Computed values

crystal, system, method, minimum nonbonded N(ads)···Cl(surf) distance [Å]
"SiMe3(NMe2) adsorbed on Ge(100)-(2×1), with one Cl on each dimer atom", "coverage 0.78 per nm², intact", r²SCAN+rVV10, 2.88